First-principles data

| Formula | Case | Functional | Remark | Result |
|---|---|---|---|---|
| amorphous indium gallium oxide with an atomic In:Ga ratio of 1:2 | O atom (bonded to 3 Ga; 3.05 Å from the defect) at an O vacancy with one H 4.3 Å away (charge +1; as H on metal; the missing O was bonded to 1 In and 2 Ga; the metals nearest to the vacant site are Ga at 1.9 Å, In at 2.0 Å, Ga at 2.3 Å, In at 2.9 Å and Ga at 3.5 Å) | LAK on r²SCAN geometries | such values missed their lab check; a learned potential made the glass | nuclear quadrupole coupling constant C_Q of ¹⁷O 6.15 MHz |
| amorphous gallium zinc oxide with an atomic Ga:Zn ratio of 5:1 | O atom (bonded to 2 Ga and 1 Zn; 3.93 Å from the defect) at interstitial H (charge -1; as a hydroxyl; nearest metals Ga at 2.5 Å, Zn at 2.6 Å, Ga at 2.7 Å, Zn at 2.8 Å and Ga at 3.0 Å) | LAK on r²SCAN geometries | such values missed their lab check; a learned potential made the glass; metals trap two of the electrons | nuclear quadrupole coupling constant C_Q of ¹⁷O 3.61 MHz |
| amorphous mixed oxide of indium, gallium and zinc in the atomic proportions 1:3:6 | O atom (bonded to 1 In and 2 Zn; 2.92 Å from the defect) at an O vacancy with one H 2.4 Å away (charge -1; as H on metal; the missing O was bonded to 2 In, 1 Ga and 1 Zn; the metals nearest to the vacant site are In at 1.7 Å, Ga at 1.9 Å, Zn at 2.3 Å, In at 2.6 Å and Zn at 3.4 Å) | LAK on r²SCAN geometries | such values missed their lab check; a learned potential made the glass; it may ionize in a larger cell; metals trap two of the electrons, and in HSE06 such forms are almost never as stable as charge +1 | nuclear quadrupole coupling constant C_Q of ¹⁷O 4.99 MHz |
| amorphous In-Ga-Zn oxide (In:Ga:Zn = 3:1:1) | O atom (bonded to 1 In, 1 Ga and 2 Zn at 1.87 to 2.30 Å), defect-free, quenched sample 8 | HSE06 on r²SCAN geometries | such values missed their lab check; a learned potential made the glass; the sign means little, as η is near 1 | nuclear quadrupole coupling constant C_Q of ¹⁷O -2.01 MHz |
| amorphous In-Zn oxide (In:Zn = 1:3) | O atom (bonded to 1 In and 3 Zn; 3.59 Å from the defect) at an O vacancy (charge +2; the missing O was bonded to 2 In and 1 Zn; nearest metals In at 2.4 Å, In at 2.4 Å, Zn at 2.7 Å, Zn at 3.0 Å and Zn at 3.4 Å) | HSE06 on r²SCAN geometries | such values missed their lab check; a learned potential made the glass | nuclear quadrupole coupling constant C_Q of ¹⁷O -2.92 MHz |
| amorphous mixed oxide of indium, gallium and zinc in the atomic proportions 1:2:1 | O atom (bonded to 2 In, 1 Ga and 1 Zn; 2.87 Å from the defect) at interstitial H (charge -1; as H on metal; nearest metals Ga at 1.6 Å, Zn at 2.1 Å, In at 2.8 Å, Zn at 3.0 Å and Zn at 3.2 Å) | r2SCAN | such values missed their lab check; a learned potential made the glass; usually not the lowest form at this charge | nuclear quadrupole coupling constant C_Q of ¹⁷O 2.88 MHz; quadrupole asymmetry parameter η 0.72 |
| amorphous indium gallium oxide with an atomic In:Ga ratio of 2:1 | O atom (bonded to 2 In and 1 Ga at 1.92 to 2.14 Å), quenched structure 3, no defects | r2SCAN | such values missed their lab check; a learned potential made the glass | nuclear quadrupole coupling constant C_Q of ¹⁷O 3.55 MHz; quadrupole asymmetry parameter η 0.25 |
| amorphous mixed oxide of indium, gallium and zinc in the atomic proportions 4:1:1 | O atom (bonded to 2 In and 1 Zn at 1.86 to 2.15 Å), quenched structure 6, no defects | r2SCAN | such values missed their lab check; a learned potential made the glass | nuclear quadrupole coupling constant C_Q of ¹⁷O 4.56 MHz; quadrupole asymmetry parameter η 0.45 |
| amorphous In-Ga-Zn oxide (In:Ga:Zn = 2:1:3) | O atom (bonded to 2 In and 2 Zn; to 3 In and 1 Zn without the defect; 2.03 Å from the defect) at an O vacancy (charge +2; the missing O was bonded to 1 In and 3 Zn; nearest metals Zn at 1.9 Å, Zn at 2.1 Å, In at 2.5 Å, Zn at 2.6 Å and Zn at 3.1 Å) | HSE06 on r²SCAN geometries | such values missed their lab check; a learned potential made the glass; the sign means little, as η is near 1 | nuclear quadrupole coupling constant C_Q of ¹⁷O 2.15 MHz |
| amorphous Ga-Zn oxide (Ga:Zn = 1:2) | O atom (bonded to 1 Ga and 2 Zn; 3.56 Å from the defect) at interstitial H (charge -1; as H on metal; nearest metals Zn at 1.7 Å, Ga at 1.7 Å, Ga at 2.7 Å, Zn at 2.8 Å and Zn at 3.1 Å) | LAK on r²SCAN geometries | such values missed their lab check; a learned potential made the glass; usually not the lowest form at this charge | nuclear quadrupole coupling constant C_Q of ¹⁷O 4.78 MHz |
| amorphous Ga-Zn oxide (Ga:Zn = 2:1) | O atom (bonded to 2 Ga and 2 Zn; 3.77 Å from the defect) at interstitial H (charge +1; as a hydroxyl; nearest metals Ga at 2.3 Å, Ga at 2.6 Å, Ga at 2.7 Å, Ga at 3.1 Å and Ga at 3.3 Å) | r2SCAN | such values missed their lab check; a learned potential made the glass; includes a lasting rearrangement of the glass | nuclear quadrupole coupling constant C_Q of ¹⁷O 3.59 MHz; quadrupole asymmetry parameter η 0.25 |
| amorphous In-Ga-Zn oxide (In:Ga:Zn = 3:2:1) | O atom (bonded to 3 In and 1 Zn at 1.97 to 2.17 Å), defect-free, quenched sample 8 | HSE06 on r²SCAN geometries | such values missed their lab check; a learned potential made the glass; the sign means little, as η is near 1 | nuclear quadrupole coupling constant C_Q of ¹⁷O 2.99 MHz |
| amorphous indium gallium oxide with an atomic In:Ga ratio of 1:5 | O atom (bonded to 3 Ga at 1.88 to 2.18 Å), quenched structure 4, no defects | r2SCAN | such values missed their lab check; a learned potential made the glass | nuclear quadrupole coupling constant C_Q of ¹⁷O 4.16 MHz; quadrupole asymmetry parameter η 0.81 |
| amorphous mixed oxide of indium, gallium and zinc in the atomic proportions 1:4:1 | O atom (bonded to 3 Ga and 1 Zn; 2.95 Å from the defect) at an O vacancy (charge 0; the missing O was bonded to 1 In, 2 Ga and 1 Zn; nearest metals Ga at 1.5 Å, Zn at 1.8 Å, In at 2.3 Å, Ga at 2.8 Å and Zn at 3.1 Å) | HSE06 on r²SCAN geometries | such values missed their lab check; a learned potential made the glass | nuclear quadrupole coupling constant C_Q of ¹⁷O -3.62 MHz |
| amorphous mixed oxide of indium, gallium and zinc in the atomic proportions 1:1:2 | O atom (bonded to 1 Ga and 3 Zn at 1.83 to 2.05 Å), quenched structure 7, no defects | HSE06 on r²SCAN geometries | such values missed their lab check; a learned potential made the glass | nuclear quadrupole coupling constant C_Q of ¹⁷O -1.98 MHz |
| amorphous indium zinc oxide with an atomic In:Zn ratio of 5:1 | O atom (bonded to 3 In at 2.03 to 2.21 Å), quenched structure 4, no defects | HSE06 on r²SCAN geometries | such values missed their lab check; a learned potential made the glass | nuclear quadrupole coupling constant C_Q of ¹⁷O 3.57 MHz |
| amorphous indium zinc oxide with an atomic In:Zn ratio of 1:2 | O atom (bonded to 1 In and 3 Zn at 1.94 to 2.10 Å) (the higher in coupling of 2 such), quenched structure 4, no defects | r2SCAN | such values missed their lab check; a learned potential made the glass | nuclear quadrupole coupling constant C_Q of ¹⁷O -1.40 MHz; quadrupole asymmetry parameter η 0.41 |
| amorphous indium zinc oxide with an atomic In:Zn ratio of 2:1 | O atom (bonded to 4 In; 2.43 Å from the defect) at interstitial H (charge +1; as a hydroxyl; nearest metals Zn at 2.5 Å, In at 2.6 Å, In at 2.6 Å, Zn at 2.7 Å and In at 2.8 Å) | LAK on r²SCAN geometries | such values missed their lab check; a learned potential made the glass; the sign means little, as η is near 1 | nuclear quadrupole coupling constant C_Q of ¹⁷O 1.51 MHz |
| amorphous mixed oxide of indium, gallium and zinc in the atomic proportions 2:3:1 | O atom (bonded to 3 In and 1 Ga; 4.00 Å from the defect) at interstitial H (charge -1; as a hydroxyl; nearest metals Ga at 2.6 Å, Ga at 2.6 Å, Ga at 2.8 Å, Ga at 3.4 Å and Zn at 3.4 Å) | LAK on r²SCAN geometries | such values missed their lab check; a learned potential made the glass; it may ionize in a larger cell; metals trap two of the electrons, and in HSE06 such forms are almost never as stable as charge +1; the sign means little, as η is near 1 | nuclear quadrupole coupling constant C_Q of ¹⁷O 2.57 MHz |
| amorphous mixed oxide of indium, gallium and zinc in the atomic proportions 10:1:1 | O atom (bonded to 4 In at 2.03 to 2.48 Å), quenched structure 6, no defects | HSE06 on r²SCAN geometries | such values missed their lab check; a learned potential made the glass | nuclear quadrupole coupling constant C_Q of ¹⁷O 2.35 MHz |
| amorphous In-Ga-Zn oxide (In:Ga:Zn = 1:3:2) | O atom (bonded to 1 Ga and 2 Zn; 1.63 Å from the defect) at interstitial H (charge +1; as a hydroxyl; nearest metals Ga at 2.3 Å, Zn at 2.4 Å, Zn at 2.5 Å, Zn at 2.7 Å and Ga at 2.9 Å) | LAK on r²SCAN geometries | such values missed their lab check; a learned potential made the glass; includes a lasting rearrangement of the glass | nuclear quadrupole coupling constant C_Q of ¹⁷O 3.84 MHz |
| amorphous gallium zinc oxide with an atomic Ga:Zn ratio of 1:1 | O atom (bonded to 2 Ga and 1 Zn at 1.84 to 2.03 Å), quenched structure 4, no defects | HSE06 on r²SCAN geometries | such values missed their lab check; a learned potential made the glass | nuclear quadrupole coupling constant C_Q of ¹⁷O 3.83 MHz |
| amorphous indium gallium oxide with an atomic In:Ga ratio of 1:1 | O atom (bonded to 3 In and 1 Ga; 3.98 Å from the defect) at interstitial H (charge +1; as a hydroxyl; nearest metals In at 2.7 Å, In at 2.7 Å, In at 2.8 Å, Ga at 3.0 Å and Ga at 3.4 Å) | LAK on r²SCAN geometries | such values missed their lab check; a learned potential made the glass | nuclear quadrupole coupling constant C_Q of ¹⁷O -2.35 MHz |
| amorphous mixed oxide of indium, gallium and zinc in the atomic proportions 5:1:3 | O atom (bonded to 2 In and 2 Zn; 2.80 Å from the defect) at an O vacancy (charge +2; the missing O was bonded to 2 In and 2 Zn; nearest metals In at 2.1 Å, Zn at 2.4 Å, In at 2.6 Å, Zn at 2.8 Å and Zn at 2.8 Å) | r2SCAN | such values missed their lab check; a learned potential made the glass; includes a lasting rearrangement of the glass | nuclear quadrupole coupling constant C_Q of ¹⁷O 2.19 MHz; quadrupole asymmetry parameter η 0.79 |